Crystal, Space group, Functional, Reflectance at a wavelength of 450 nm [%], Reflectance at a wavelength of 550 nm [%], Reflectance at a wavelength of 633 nm [%], Reflectance at a wavelength of 650 nm [%]
Sc₃Ni₄Ge₂Si₂, Immm, DFT (r2SCAN), 47, 49, 49, 49
Th₂IrBr₂, R3̄m, r2SCAN+rVV10, 25, 22, 22, 23
Sr₂Pt₂Zn, Immm, DFT (r2SCAN), 41, 42, 41, 44
Ba₃Al₂Si₂, Immm, DFT (r2SCAN), 43, 40, 39, 40
Sr3Pd3Al8, Immm, DFT (r2SCAN), 54, 55, 59, 61
Mg3NbPt4, P4/mmm, DFT (r2SCAN), 55, 62, 63, 65
Y₅In₂As, I4/mcm, DFT (r2SCAN), 44, 46, 53, 54
OsBe₄Si, F4̄3m, DFT (r2SCAN), 45, 42, 47, 47
Ba2Ru2P2N, C2/m, DFT (r2SCAN), 41, 41, 44, 44
Mg3PdPt2Ga3, P-62m, DFT (r2SCAN), 67, 74, 75, 75
Y₂NiRh, P2₁/m, DFT (r2SCAN), 55, 59, 60, 60
YCuSn, Pnma, DFT (r2SCAN), 42, 47, 52, 53
MgNi₄Zn, F4̄3m, DFT (r2SCAN), 56, 64, 65, 65
LaBiScO2, Cmcm, DFT (r2SCAN), 27, 19, 24, 28
CaScZnGa, F4̄3m, DFT (r2SCAN), 53, 51, 54, 53
PdAl₄Si, I4₁/amd, DFT (r2SCAN), 67, 62, 59, 59
Ti₂RhIr₅, Pbam, DFT (r2SCAN), 67, 62, 59, 58
SrCo₂Al₉, I4₁/amd, DFT (r2SCAN), 53, 58, 59, 58
AuZn, P213, DFT (r2SCAN), 73, 72, 72, 72
Zr₂Ni₂Pd, P4/mbm, DFT (r2SCAN), 51, 50, 55, 54
LaPdSn, P6̄2m, DFT (r2SCAN), 48, 51, 55, 55
CeRh3, Pm-3m, DFT (r2SCAN), 53, 54, 72, 73
VMo₁₄Cr, P4/mmm, DFT (r2SCAN), 58, 60, 61, 61
Zr₆Ge₂Si, P6̄2m, DFT (r2SCAN), 37, 54, 59, 60